Simulation summary

- LiMnPuO6 in P-31c: r2SCAN+U Mn 3d PDOS per atom integrated over occupied states 4.8, band center ε_3d − E_VBM of occupied Mn states -3.87 eV, Pu 6d PDOS per atom integrated over occupied states 1.5, band center ε_6d − E_VBM of occupied Pu states -3.85 eV, Pu 5f PDOS per atom integrated over occupied states 4.7, band center ε_5f − E_VBM of occupied Pu states -2.06 eV
- YGaAl2 in Cmcm: r2SCAN meta-GGA unscreened intraband plasma energy 4.48 eV, minimum principal-axis bare plasma energy ħω_p,min 4.02 eV, lowest plasmon energy ħω_pl 14.18 eV, solar-weighted absorptance of an optically thick sample 41 %, visible light transmittance of a 10 nm film 19 %, width of the photon-energy range with hyperbolic dispersion 0.00 eV
- ScMgGa in P63/mmc: r2SCAN meta-GGA (remark: metallic, and in good metals electrons carry most of the heat) bulk/shear modulus ratio 1.37, longitudinal speed of sound 5.91 km/s, shear wave velocity 3.60 km/s, mean sound speed 3.97 km/s, θ_Debye 439 K, minimum phonon thermal conductivity 1.0 W/mK
- Na3BeAlSi2O8 in P21212: HSE06 hybrid DFT theoretical smallest direct gap 6.22 eV, theoretical fundamental gap including spin–orbit effects 6.22 eV
- Sc4Zr2Ga3N3 in C2/c: r2SCAN meta-GGA Ga 4p PDOS per atom integrated over occupied states 2.3, mean energy of the filled gallium 4p states measured from the Fermi level -1.92 eV, N 2p PDOS per atom integrated over occupied states 4.1, mean energy of the filled nitrogen 2p states measured from the Fermi level -4.40 eV
- NaTlUCl6 in P-31c: r2SCAN+U average volume of sodium atoms by Bader partitioning 9.3 Å^3, average volume of thallium atoms by Bader partitioning 34.3 Å^3, average volume of uranium atoms by Bader partitioning 19.1 Å^3, average volume of chlorine atoms by Bader partitioning 36.5 Å^3
- Ca5GeSb2 in Pnma: HSE06 hybrid DFT theoretical band gap Eg 0.65 eV
- V3Ni in Pm-3n: r2SCAN meta-GGA ε2 at 3 eV excluding the intraband (Drude) term 18, ε2 at 5 eV excluding the intraband (Drude) term 9.0